Computed values

Within r²SCAN, Co2Al3Ni3 (space group Pm) is found to have a mean distance from the Al site to its 12 nearest neighbours of 2.578 Å.